Computed values

Calculations on single hydrogen atom at an oxygen vacancy site in amorphous In-Al-Zn oxide, cation ratio In:Al:Zn = 3:1:2 (+1 charge state, H–In bond lengths 1.91 Å and 2.20 Å, shortest H···O distance 2.95 Å) with r²SCAN (remark: a learned potential made the glass; this method's wavenumbers just missed their lab check) yield a largest harmonic wavenumber of the hydrogen vibrations of 1139 cm-1 and a Bader charge of H of -0.46 e.
With r²SCAN, we obtain for an O vacancy holding one H in amorphous In-Mg oxide (In:Mg = 5:1) (charge +1, with H bonded to In at 1.89 Å, In at 1.99 Å, Mg at 2.25 Å, and 2.61 Å from the nearest O) (remark: a learned potential made the glass; this method's wavenumbers just missed their lab check) a largest harmonic wavenumber of the hydrogen vibrations of 1461 cm-1 and a Bader charge of H of -0.53 e.
Calculations on an O vacancy holding one H in amorphous In-Sn oxide (In:Sn = 5:1) (charge +1, with H bonded to In at 1.93 Å, In at 2.14 Å, and 2.56 Å from the nearest O) with r²SCAN (remark: a learned potential made the glass; this method's wavenumbers just missed their lab check) yield a largest harmonic wavenumber of the hydrogen vibrations of 1214 cm-1 and a Bader charge of H of -0.50 e.
Calculations on hydrogen interstitial (H_i) in amorphous Sn-Zn oxide with Sn:Zn = 2:1 (q = -1, H–Sn = 1.76 Å, nearest O at 2.49 Å from H) with r²SCAN (remark: a learned potential made the glass; this method's wavenumbers just missed their lab check) yield a largest harmonic wavenumber of the hydrogen vibrations of 1697 cm-1 and a Bader charge of H of -0.40 e.
Calculations on interstitial H in amorphous Sn-Zn oxide (Sn:Zn = 1:1) (charge -1, with H bonded to Zn at 1.66 Å, Sn at 1.82 Å, and 2.50 Å from the nearest O) with r²SCAN (remark: a learned potential made the glass; this method's wavenumbers just missed their lab check) yield a largest harmonic wavenumber of the hydrogen vibrations of 1802 cm-1 and a Bader charge of H of -0.44 e.
With r²SCAN, we obtain for hydrogen interstitial (H_i) in amorphous In-W oxide with In:W = 5:1 (-1 charge state, H–In bond lengths 1.96 Å and 2.04 Å, shortest H···O distance 2.68 Å) (remark: a learned potential made the glass; this method's wavenumbers just missed their lab check) a largest harmonic wavenumber of the hydrogen vibrations of 1208 cm-1 and a Bader charge of H of -0.44 e.
With r²SCAN, we obtain for H_O in a-InSiO (In:Si = 5:1) (+1 charge state, H–In bond lengths 1.83 Å and 1.94 Å, shortest H···O distance 2.67 Å) (remark: a learned potential made the glass; this method's wavenumbers just missed their lab check) a largest harmonic wavenumber of the hydrogen vibrations of 1487 cm-1 and a Bader charge of H of -0.38 e.